ThNiIn [P-62m] was studied in GGA-PBEsol, where its volume per atom equals 20.8 Å3/atom.